Simulation summary

A H–vacancy defect pair (H_i–V_C) in cubic diamond (carbon) (defect charge of -3) was studied in r2SCAN (remark: such values missed their lab check; one k-point can split like atoms by about 0.3 eV), where its C 1s binding energy shift relative to defect-free bulk in the initial-state approximation (single atom 1.4 Å from the defect centre) equals -4.23 eV, its mean C 1s BE shift vs. defect-free bulk in the initial-state approximation (2 atoms 1.8 Å from the defect centre, lower-valued of 2 groups at this distance) equals -5.96 eV, its initial-state C 1s core-level shift (CLS, binding-energy scale) from pristine bulk for one atom in the shell 1.8 Å from the defect center, higher in value of the shell's 2 site classes equals -5.84 eV, its ΔEB(C 1s) relative to the perfect crystal (initial state, mean of 3 atoms 2.3 Å from the defect centre) equals -2.37 eV, its ΔEB(C 1s) relative to the perfect crystal (initial state, mean of 5 atoms 2.5 Å from the defect centre) equals -2.75 eV and its ΔEB(C 1s) relative to the perfect crystal (initial state, mean of 3 atoms 2.7 Å from the defect centre) equals -2.81 eV. Within r2SCAN, the Si-O pair (Si on Al's site and interstitial O) in RuAl in Pm-3m (CsCl type structure, 108-site supercell, 1.74 Å apart, sharing no host neighbours, O beside 1 Al and 4 Ru) is found to have a d_min(O-Al) of 1.93 Å.